{"formula": "CuAgF3", "sg": "C2/c", "xc": "r²SCAN", "current spin polarization along the optimal direction [%]": 0.0, "maximum altermagnetic spin splitting [eV]": 0.00, "average altermagnetic (AM) splitting of opposite-spin bands [eV]": 0.000, "altermagnetic (AM) stabilisation energy ΔE = min(E_non-AM) − min(EAM) [meV per magnetic atom]": -22.9}
{"formula": "AlMn6ScGe5", "sg": "P-6m2", "xc": "r²SCAN", "magnetization M [Bohr magnetons per atom]": 0.00}
{"formula": "WV2Ta3Si", "sg": "Cmm2", "xc": "r²SCAN", "ρ [g cm⁻³]": 13.06, "cohesive energy of the solid [eV/atom]": 6.79, "total density of states (TDOS) at EF [per eV per atom]": 0.95}
{"formula": "Ir2CeGe2", "sg": "P4/nmm", "xc": "LDA", "ρ [g cm⁻³]": 12.77, "total density of states (TDOS) at EF [per eV per atom]": 0.98}
{"formula": "MnAgCl3", "sg": "R-3", "xc": "r2SCAN+U", "V/N [Å³/atom]": 22.9}
{"formula": "BeNi2Mg4", "sg": "I4/mmm", "xc": "r2SCAN+rVV10", "ρ [g cm⁻³]": 3.14, "cohesive energy of the solid [eV/atom]": 2.91, "total density of states (TDOS) at EF [per eV per atom]": 0.597}
{"formula": "BiTi3N", "sg": "Cmcm", "xc": "r²SCAN", "V/N [Å³/atom]": 16.0}
{"formula": "HgPbAg4O4", "sg": "C2", "xc": "r2SCAN+rVV10", "V/N [Å³/atom]": 16.5}